Q: What does r2SCAN with HSE06's shift give for La₂O₃–PbO–HfO₂ glass (33.3 mol% La₂O₃, 49.3 mol% PbO, 17.3 mol% HfO₂) (remark: a learned potential made the glass)?
A: The computed E_Tauc is 3.22 eV and the n(633 nm) is 2.212.

Task: estimate the r2SCAN with HSE06's shift result for amorphous Si94Zr6 oxynitride with 57% N (remark: a learned potential made the glass).
Answer: computed E_Tauc 3.90 eV and n(633 nm) 1.845